DFT-r2SCAN gives interstitial Ar in rhombohedral LaAlO3 (R-3c) a Bader charge of the Ar atom in charge state +2 of -0.10 e and a Bader charge of the Ar atom in charge state 0 of -0.06 e.